1. Sc2Te3 (P21/m): SCAN orientationally averaged effective hole mass (harmonic average) 0.240 m₀
2. Ba2GaO3Cl (P4/nmm): OFR2 orientationally averaged effective hole mass (harmonic average) 1.644 m₀